crystal	system	theory	ΔE_sub [eV]
A15 Mo3Ir	Fe_Ir defect, sublattice concentration 1/8	DFT-r2SCAN	0.53